Simulation summary

Within r2SCAN+rVV10, one adsorbed Sn atom on an Zn(0001) substrate is found to have a distance to the closest Zn atom at the transition state for the easiest surface hop of 2.65 Å, a height h at the TS of the most favorable hop, above the top atom of the clean surface of 2.10 Å, a Bader charge at the saddle point for the most favorable hop of 0.08 e and a Hirshfeld spin moment (absolute value) of the diffusing adatom at the top of the lowest hopping barrier of 0.00 μB.